DFT results

tetragonal GaAgSiS4 (I-4), P-for-Si substitution by r²SCAN with HSE06 band edges (remark: further charges may be stable) => (+/-) CTL above the VBM 2.23 eV, (+/-) CTL below the CBM 1.32 eV
monoclinic InCaF5 (C2/c), F self-interstitial by r²SCAN with HSE06 band edges => (+/0) CTL above the VBM 1.06 eV, (+/0) CTL below the CBM 6.31 eV, (0/-) CTL above the VBM 1.91 eV, (0/-) CTL below the CBM 5.46 eV
orthorhombic AgYBaSe3 (Cmcm), vacant Ag site by r²SCAN+rVV10 with HSE06 band edges => (0/-) CTL above the VBM 0.03 eV, (0/-) CTL below the CBM 2.04 eV
rhombohedral Sr6ScAlB6O18 (R-3), vacant B site by r²SCAN with HSE06 band edges => (2+/+) CTL above the VBM 0.81 eV, (2+/+) CTL below the CBM 6.09 eV, (+/0) CTL above the VBM 2.16 eV, (+/0) CTL below the CBM 4.73 eV, (0/-) CTL above the VBM 2.28 eV, (0/-) CTL below the CBM 4.61 eV
tetragonal TiSrN2 (P4/nmm), Eu-for-Sr substitution by r²SCAN with HSE06 band edges => (+/0) CTL above the VBM 1.21 eV, (+/0) CTL below the CBM 0.75 eV
Y6SeO12 (R-3), interstitial Y by r²SCAN with HSE06 band edges (remark: further charges may be stable) => (3+/+) CTL above the VBM 0.92 eV, (3+/+) CTL below the CBM 2.99 eV
monoclinic ZrO2 (P21/c), Ge on Zr's site next to Ta on Zr's site by PBE0 (remark: some electrons of Ge_Zr–Ta_Zr(-2) may be the host's own) => (-/2-) CTL above the VBM 5.30 eV
tetragonal CdHgMg2Se4 (I-42m), vacant Se site by hybrid DFT (HSE06) (remark: further charges may be stable) => (2+/0) CTL above the VBM 1.17 eV, (2+/0) CTL below the CBM 0.81 eV
Pb2Ti3O8 (C2/m), interstitial H by DD-RSH-CAM => (+/0) CTL above the VBM 2.97 eV, (+/0) CTL below the CBM 0.70 eV, (0/-) CTL above the VBM 3.08 eV, (0/-) CTL below the CBM 0.59 eV
MgSeO4 (Cmcm), Cl on O's site, site 8f at 0 0.24 0.04 by hybrid DFT (HSE06) => (+/0) CTL above the VBM 2.83 eV, (+/0) CTL below the CBM 2.52 eV, (0/-) CTL above the VBM 3.10 eV, (0/-) CTL below the CBM 2.25 eV
monoclinic Al2Se3 (Cc), Ti-for-Al substitution, at (0.03, 0.25, 0.5), Wyckoff 4a by hybrid DFT (HSE06) => (+/0) CTL above the VBM 0.73 eV, (+/0) CTL below the CBM 2.24 eV, (0/-) CTL above the VBM 2.04 eV, (0/-) CTL below the CBM 0.93 eV
orthorhombic AgLaBaSe2S (Cmcm), F-for-Se substitution by r²SCAN+rVV10 with HSE06 band edges (remark: further charges may be stable) => (+/-) CTL above the VBM 2.13 eV, (+/-) CTL below the CBM 0.18 eV
trigonal Pb2BO3Br (P321), Br self-interstitial by r²SCAN with HSE06 band edges => (0/-) CTL above the VBM 1.08 eV, (0/-) CTL below the CBM 3.21 eV
La6WO12 (R-3), W vacancy by hybrid DFT (HSE06) => (3+/2+) CTL above the VBM 0.76 eV, (3+/2+) CTL below the CBM 3.81 eV, (2+/0) CTL above the VBM 1.62 eV, (2+/0) CTL below the CBM 2.94 eV, (0/2-) CTL above the VBM 1.70 eV, (0/2-) CTL below the CBM 2.87 eV
wurtz-stannite HgCu2SiS4, Dy-for-Hg substitution by hybrid DFT (HSE06) (remark: further charges may be stable; 4f levels left out) => (+/0) CTL above the VBM 1.59 eV, (+/0) CTL below the CBM 0.05 eV
monoclinic CuYSe2 (P2/m), F-for-Se substitution, crystallographic site 2n, (x, y, z) = (0.26, 0.5, 0.17) by hybrid DFT (HSE06) => (+/0) CTL above the VBM 1.58 eV, (+/0) CTL below the CBM 0.02 eV
cubic Cd4TeSe3 (P-43m), vacant Cd site by hybrid DFT (HSE06) (remark: further charges may be stable) => (2+/0) CTL above the VBM 0.48 eV, (2+/0) CTL below the CBM 0.94 eV, (0/2-) CTL above the VBM 0.77 eV, (0/2-) CTL below the CBM 0.65 eV
orthorhombic InAsSe3 (Cmc21), As self-interstitial by hybrid DFT (HSE06) (remark: further charges may be stable) => (3+/+) CTL above the VBM 0.62 eV, (3+/+) CTL below the CBM 0.60 eV, (+/-) CTL above the VBM 0.95 eV, (+/-) CTL below the CBM 0.27 eV
tetragonal AlGaN2 (I-42d), vacant Ga site by hybrid DFT (HSE06) => (2-/3-) CTL above the VBM 2.87 eV, (2-/3-) CTL below the CBM 1.36 eV
monoclinic W2LaRbO8 (C2/m), vacant O site, atomic position 4i: 0.49, 0, 0.65 by DD-RSH-CAM (remark: further charges may be stable) => (2+/+) CTL above the VBM 4.04 eV, (2+/+) CTL below the CBM 2.66 eV, (+/0) CTL above the VBM 4.41 eV, (+/0) CTL below the CBM 2.29 eV, (0/2-) CTL above the VBM 5.71 eV, (0/2-) CTL below the CBM 0.99 eV
hexagonal CdS (P63mc), vacant Cd site, Wyck. 2b, frac. coords. 1/3 2/3 0.25 by hybrid DFT (HSE06) (remark: further charges may be stable) => (4+/2+) CTL above the VBM 0.03 eV, (4+/2+) CTL below the CBM 2.15 eV, (2+/0) CTL above the VBM 0.77 eV, (2+/0) CTL below the CBM 1.41 eV, (0/2-) CTL above the VBM 1.11 eV, (0/2-) CTL below the CBM 1.07 eV
MgSn2O3 (Pnma), Mg vacancy by r²SCAN with HSE06 band edges => (0/-) CTL above the VBM 0.04 eV, (0/-) CTL below the CBM 1.59 eV, (-/2-) CTL above the VBM 0.15 eV, (-/2-) CTL below the CBM 1.47 eV
monoclinic HfO2, Zr–Ti complex (Zr_{Hf}–Ti_{Hf}) by PBE0 => (+/0) CTL above the VBM 0.67 eV, (0/-) CTL above the VBM 4.10 eV, (-/2-) CTL above the VBM 5.67 eV
hexagonal LaCO3F (P-62m), vacant O site, Wyckoff position 3g (0.42, 0, 0.5) by r²SCAN with HSE06 band edges (remark: The perfect crystal gains by a distortion that a defect or a carrier set off in another calculation, so it is probably unstable at 0 K, and these numbers are for the undistorted form) => (-/2-) CTL above the VBM 5.84 eV, (-/2-) CTL below the CBM 1.00 eV